Simulation summary

- Zr3CuAu2Ga3Sn3 [P-1]: WC calculated E<sub>g</sub> 0.00 eV
- B2 RhAl [Pm-3m, no. 221], -3% biaxial strain in the (110) plane, other dimensions held: GW (G₀W₀@PBEsol) calculated E<sub>g</sub> 0.00 eV
- triclinic BaPd<sub>2</sub>Sn<sub>2</sub> [P-1, no. 2]: PBEsol lattice parameter a 4.710 Å, lattice parameter b 4.903 Å, cell length c 6.057 Å, mass per unit volume 7.969 g/cm3, mean NN distance 2.788 Å, mean Ba–neighbor distance (18 nearest neighbors) 3.680 Å
- tetragonal AuB [P4/nmm, no. 129]: AM05 DOS near E<sub>F</sub> (about ±0.2 eV) 0.316 states/eV per atom, Fermi-surface average of v<sub>F</sub> 6.100 10⁵ m/s
- rhombohedral LaCuSeTe [R-3m, no. 166]: SevenNet-l3i5 (machine-learned potential) Voigt–Reuss–Hill shear modulus 5.21 GPa, polycrystalline Young's modulus (Hill) 15.11 GPa, elastic constant C<sub>11</sub> 70.95 GPa, elastic constant C<sub>12</sub> 44.17 GPa, elastic constant C<sub>13</sub> 39.75 GPa, elastic constant C<sub>33</sub> 62.80 GPa
- trigonal TiPtSe<sub>4</sub> [P-3m1, no. 164]: HSE06+D3(BJ) enthalpy of formation -0.85 eV atom⁻¹
- orthorhombic Rb<sub>4</sub>AuBr<sub>3</sub> [Cmmm, no. 65]: PBEsol (remark: without LO-TO splitting) highest optical phonon frequency at Γ 91 cm^-1
- monoclinic PtNiSe<sub>4</sub> [P2/m, no. 10]: HSE06+D3(BJ) (remark: without LO-TO splitting) highest optical phonon frequency at Γ 295 cm^-1
- 4H-SnS<sub>2</sub>: PET-OMat-S+D3(BJ) (machine-learned potential) volume per atom 22.7 Å³/atom
- tetragonal Cs<sub>2</sub>PdH<sub>4</sub> [P4<sub>2</sub>/mnm, no. 136], +2.4% uniaxial strain along [001]: LDA volume per atom 22.0 Å³/atom
- pyrochlore Lu<sub>2</sub>V<sub>2</sub>O<sub>7</sub>, -2.4% uniaxial strain along [110]: HSE06 total magnetic moment per atom 0.18 μB/atom [experimental value: unstrained Lu2V2O7 (pyrochlore, Fd-3m): saturation moment per atom = 0.169 μB (4.2 K)]
- orthorhombic NbCoMo<sub>4</sub> [Cmm2, no. 35], +1.6% biaxial strain in the (001) plane: PBEsol lowest zone-center optical phonon frequency (negative if imaginary) -58.26 cm^-1
- tetragonal LiIn<sub>2</sub>AsS<sub>2</sub> [I-4m2, no. 119]: HSE12 calculated E<sub>g</sub> 1.84 eV
- tetragonal B<sub>2</sub>NP [P-4m2, no. 115], at 4 GPa: MS2 volume per atom 8.5 Å³/atom
- Pb4SnTe5 [I4/mmm]: MACE-MPA-0 (machine-learned potential) Voigt–Reuss–Hill shear modulus 20.42 GPa, polycrystalline Young's modulus (Hill) 52.01 GPa, elastic constant C<sub>11</sub> 64.52 GPa, elastic constant C<sub>12</sub> 39.36 GPa, elastic constant C<sub>13</sub> 11.12 GPa, elastic constant C<sub>33</sub> 91.77 GPa
- tetragonal ordered Ru<sub>2</sub>Ge<sub>0.5</sub>Si<sub>0.5</sub> [P4/mmm, no. 123]: r²SCAN+SOC enthalpy of formation 0.05 eV atom⁻¹
- trigonal Sn<sub>2</sub>Se<sub>3</sub> [P-3m1, no. 164]: rVV10 (remark: without LO-TO splitting) highest optical phonon frequency at Γ 187 cm^-1
- monoclinic ScGaSb<sub>2</sub>S<sub>6</sub> [Pm, no. 6]: HSE06 calculated minimum direct band gap 1.608 eV
- GdScO3 [Pnma], +1% uniaxial strain along [100]: r2SCAN maximum local spin moment 6.917 μ_B, ΔE vs. the undeformed cell 0.949 meV/atom, applied uniaxial stress (σ > 0 for tension) 2.433 GPa
- tetragonal ZnSiN<sub>2</sub> [I-42d, no. 122], -1% biaxial strain in the (110) plane: PET-OMat-S (machine-learned potential) lowest zone-center optical phonon frequency (negative if imaginary) 170.5 cm^-1
- monoclinic ordered LiInS<sub>1.5</sub>Se<sub>0.5</sub> [C2, no. 5]: PET-MAD-S 1.6 (machine-learned potential) bulk modulus B 39 GPa
- Ti2N2O [Cmc21]: PET-OMAD-S (machine-learned potential) Voigt–Reuss–Hill shear modulus 27.87 GPa, polycrystalline Young's modulus (Hill) 76.58 GPa, Voigt-Reuss-Hill Poisson ratio ν<sub>VRH</sub> 0.374, longitudinal wave velocity of the polycrystalline aggregate 6.957 km/s, transverse elastic wave velocity in the polycrystal 3.123 km/s, θ<sub>D</sub> from the mean sound velocity 414.1 K
- Ti3Mo2Zn [P4/mmm]: PBEsol volume per atom 15.3 Å³/atom
- tetragonal Cu<sub>3</sub>Sn [I4/mmm, no. 139], on the lattice of Cu3Ge: r2SCAN ρλ perpendicular to the c-axis 8.959 10⁻¹⁶ Ω m²
- trigonal La<sub>2</sub>CN<sub>2</sub>O<sub>2</sub> [P-3m1, no. 164]: r2SCAN (remark: doubtful) electron band mass 1.40 m₀
- cubic Lu<sub>6</sub>Al<sub>2</sub>O [Fm-3m, no. 225]: SevenNet-0 (machine-learned potential) longitudinal wave velocity of the polycrystalline aggregate 2.812 km/s, transverse elastic wave velocity in the polycrystal 1.166 km/s, θ<sub>D</sub> from the mean sound velocity 138.3 K
- CuMgAs [P63mc]: HSE06 (remark: doubtful) calculated E<sub>g</sub> 0.60 eV
- trigonal Rb<sub>2</sub>TiCl<sub>6</sub> [P-3m1, no. 164]: PBEsol lowest zone-center optical phonon frequency (negative if imaginary) 48.02 cm^-1, mean clamped-ion dielectric constant 3.543, mean long-wavelength refractive index 1.882, n<sub>e</sub> − n<sub>o</sub> -0.012
- tetragonal AgZnNO<sub>4</sub> [I-4, no. 82]: r2SCAN calculated minimum direct band gap 2.458 eV
- trigonal HfMn<sub>2</sub>S<sub>6</sub> [P-3m1, no. 164]: PBEsol+DMFT largest screened d-shell local moment in the paramagnetic phase 3.240 μ_B, largest instantaneous d-shell magnetic moment 3.463 μ_B
- Rb2Li2HfSe4 [C222]: LDA electron band mass 0.51 m₀
- monoclinic TeSe<sub>2</sub> [C2/m, no. 12], -1% uniaxial strain along [001]: optPBE-vdW calculated minimum direct band gap 0.648 eV